Computed values

With a collision-limit estimate on r2SCAN-D4//PBE0-D3(BJ), we obtain for the gas-phase reaction [Hf(OMe)4]2 → 2 Hf(OMe)4 (remark: not checked against measurements) a log10 of an upper bound on the high-pressure rate constant in s⁻¹ (200 °C) of 3.4, a log10 of an upper bound on the high-pressure rate constant in s⁻¹ (300 °C) of 5.9 and a log10 of an upper bound on the high-pressure rate constant in s⁻¹ (400 °C) of 7.7.

With r2SCAN+rVV10, we obtain for EtNH2 adsorbed on Ir(111), with a quarter layer of O in fcc hollows (2×2) (coverage 0.98 per nm², intact) a net Bader charge on the adsorbate of 0.27 e and a work function change on adsorption of -1.18 eV.

Calculations on a B-vacancy complex in Si (charge 0, spin 1/2, about Cs symmetry, nucleus: Si with 4 Si at 2.35 to 2.36 Å, 3.81 Å from the atom with the most spin, mean of 2 alike) with DD-PBE0 on HSE06 geometries yield a net spin on the atom (in its Voronoi cell) of 0.035 electrons.

With ωB97M-V//r2SCAN+rVV10, we obtain for MeOH adsorbed on amorphous Al2O3 with 7.2 F per nm² (coverage 0.90 per nm², intact) (remark: not checked against measurements; one small patch, and a learned potential made the glass; the surface is metastable, as it has a lower form) an adsorption energy (negative if bound) of -1.57 eV.

With r²SCAN, we obtain for an O atom (bonded to 2 In, 1 Ga and 1 Zn; 3.13 Å from the defect) at an O vacancy (charge +2; the missing O was bonded to 2 In and 1 Zn; nearest metals In at 2.2 Å, In at 2.5 Å, Zn at 2.7 Å, Ga at 3.4 Å and Ga at 3.5 Å) in amorphous In-Ga-Zn oxide (In:Ga:Zn = 1:3:2) (remark: not checked against measurements; a learned potential made the glass; includes a lasting rearrangement of the glass; without the cell's charged background, about 0.2 eV higher per unit of positive charge; with the core hole its sign may differ) an initial-state O 1s binding-energy shift (relative to its element's mean in the defect-free film) of 0.66 eV and an initial-state O 1s binding-energy shift (relative to the same atom without the defect) of 0.44 eV.

Calculations on gaseous InH3(py) (name: trihydrido(pyridine)indium) with binary-encounter-Bethe (BEB) theory on Hartree-Fock orbitals with an ωB97M-V threshold (remark: not checked against measurements) yield a total electron-impact ionization cross section at 10 eV of 0.145 Å², a total electron-impact ionization cross section at 12 eV of 1.17 Å², a total electron-impact ionization cross section at 15 eV of 3.10 Å², a total electron-impact ionization cross section at 20 eV of 6.40 Å², a total electron-impact ionization cross section at 30 eV of 11.4 Å² and a total electron-impact ionization cross section at 50 eV of 15.8 Å².

With PBE0-D3(BJ)//ωB97X-D3(BJ), we obtain for the gas-phase ion-pair formation e⁻ + BMe(NH2) → BMe⁺ + NH2⁻ + e⁻ (remark: not checked against measurements) a thermochemical threshold energy at 0 K of 12.81 eV.

Calculations on aqueous Si(CH3)2(CH2OC(O)(C(CH3)(=CH2)))-OCH2CH3 (before any attack on the bond shown by the dash) with B3LYP-D4/C-PCM yield a Si-O distance (bond to the leaving group) of 1.664 Å.